AlLa3O6 (Cmc2_1, No. 36), Fe atom occupying an Al lattice site, growth conditions giving the lowest defect formation energy by r²SCAN with HSE06 band edges (remark: further charges may be stable; Its formation energy is below zero at every Fermi level, so either the crystal takes up this defect in bulk, or a competing phase that would limit it isn't listed) → charge-state +3 formation energy (E_F at the VB maximum) -3.48 eV, charge-state +2 formation energy (E_F at the VB maximum) -2.90 eV, charge-state +1 formation energy (E_F at the VB maximum) -1.69 eV, charge-state 0 formation energy (E_F at the VB maximum) -0.19 eV
film of orthorhombic Cu3Sn(001) on tetragonal NbP(001) by r²SCAN+rVV10 (remark: the work of separation and contact potential missed their lab checks) → ideal work of separation (W_sep) 1.63 J/m^2, Φ(Cu3Sn) − Φ(NbP) 0.06 eV
SrFeC2O6 (P-1, No. 2) by r²SCAN+U shifted to the HSE06 gap → refractive index at 589 nm for light polarized nearly perpendicular to the ab plane 1.59, refractive index n at 4° from [100] (λ = 589 nm) 1.78, 589 nm refractive index along an indicatrix axis inclined at 25° to b 1.80
Eu2OI2 (Ibam, No. 72) by r²SCAN+U → paramagnetic Curie temperature θ_p 22 K
Ga2InAg3Se6 (I-4, No. 82) by r²SCAN+rVV10 and r²SCAN → hole polaron effective mass 0.41 m_e
CrInF3 (C2/m, No. 12) by r²SCAN+U+rVV10 shifted to the HSE06 gap → calculated E_onset − E_g 0.10 eV, absorption coefficient at 589 nm from direct transitions 38 per μm
PtCs2C2 (P-3m1, No. 164) by r²SCAN shifted to the HSE06 gap → absorption coefficient at 589 nm from direct transitions 18 per μm
chalcopyrite CuBSe2, interstitial Cu by DD-RSH-CAM → trap level E_t − E_v (-/+) 2.19 eV, trap depth E_c − E_t (-/+) 0.47 eV, trap level E_t − E_v (2-/-) 2.61 eV, trap depth E_c − E_t (2-/-) 0.04 eV
TlPbDyBr6 (P-31c) by hybrid DFT (HSE06) (remark: 4f levels left out) → calculated E_g^SOC 3.59 eV, calculated spin-orbit-corrected direct band-gap energy 3.59 eV
Cr6C2N (P-31m, No. 162) by r²SCAN + SOC → Cr orbital moment for magnetization along [−0.15 0 1] -0.006 Bohr magnetons
Co4MnTi3 (R-3m, No. 166) by r²SCAN + SOC → magnetic anisotropy energy density -0.10 MJ/m³, magnetocrystalline anisotropy energy -0.013 meV per magnetic atom
YPSe2S2 (P-1) by r²SCAN+rVV10 and r²SCAN → hole polaron effective mass 2.3 m_e
Ir2RhFe (I4/mmm, No. 139), 193Ir nuclear gamma resonance (NGR) spectrum by DFT (r2SCAN) → quadrupole splitting ΔE_Q of Ir 0.64 mm/s, V_zz at the Ir nucleus 4.14 ×10²¹ V/m², electric field gradient asymmetry η at the iridium nucleus 0.00
K2Hg3Ge2S8 (C2) by r²SCAN+rVV10 → r.m.s. amplitude of vibration of potassium parallel to the a axis at 298 K 0.156 Å, b-axis RMS displacement of K at 298 K 0.161 Å, rms vibrational amplitude of potassium in the c direction at 298 K 0.154 Å, r.m.s. amplitude of vibration of mercury parallel to the a axis at 298 K 0.149 Å, b-axis RMS displacement of Hg at 298 K 0.176 Å, rms vibrational amplitude of mercury in the c direction at 298 K 0.134 Å
Y2Mo4O15 (P21/c), at 300 K by DFT (r2SCAN) → median heat-carrier MFP 22 nm, κ-weighted median phonon relaxation time 7.6 ps
IrSrGe (P4/nmm, No. 129) by r²SCAN+rVV10 → ρλ along the worst axis 35.7 ×10⁻¹⁶ Ω m²
GaAuPt3Ba (P-6m2, No. 187) by DFT (r2SCAN) → V_zz at the Au nucleus -28.5 ×10²¹ V/m², electric field gradient asymmetry η at the gold nucleus 0.00, magnitude of the Au quadrupole coupling constant 377 MHz, highest zero-field quadrupole resonance frequency of the Au nuclei 189 MHz
FeVSb (P-3m1, No. 164) by DFT (r2SCAN) → Sb 5p orbital occupancy per atom 3.8, E_F-referenced center of mass of the occupied Sb 5p partial DOS -4.43 eV
UAu2Cs2Te4 (C2/m, No. 12) by r²SCAN+rVV10 → V_zz at the Au nucleus 38.8 ×10²¹ V/m², electric field gradient asymmetry η at the gold nucleus 0.28
AuHf (P4/nmm, No. 129) by DFT (r2SCAN) → magnitude of the Au quadrupole coupling constant 236 MHz, highest zero-field quadrupole resonance frequency of the Au nuclei 118 MHz
Sn2Pt9Ta (P4/mmm, No. 123) by DFT (r2SCAN) → V_zz at the Ta nucleus -2.19 ×10²¹ V/m², magnitude of the Ta quadrupole coupling constant 168 MHz, highest zero-field quadrupole resonance frequency of the Ta nuclei 36.0 MHz
Ru2OBr8 (C2/m, No. 12) by r²SCAN+rVV10 shifted to the HSE06 gap → 589 nm refractive index 2.39
Ga3Cu3Te4Se2 (C2, No. 5), neutral Ga vacancy, Wyckoff position 4c at (0.12, 1.0, 0.86), Ga-rich limit by r²SCAN+rVV10 (remark: ends as Cu on Ga's site, 4.2 Å from a vacancy of Cu) → change in total magnetic moment 1 Bohr magnetons
MnP4O11 (P2_1/c, No. 14), for T = 300 K by r²SCAN+U → ω at 50% κ_ph accumulation 69 1/cm, ω at 90% κ_ph accumulation 396 1/cm